{"formula": "LiAl2RuO6", "sg": "R3", "xc": "DFT (r2SCAN)", "shear modulus [GPa]": 112, "Young's modulus [GPa]": 281}
{"formula": "Rh2SF", "sg": "P-6m2", "xc": "DFT (PBE)", "shear modulus [GPa]": 36, "Young's modulus [GPa]": 97}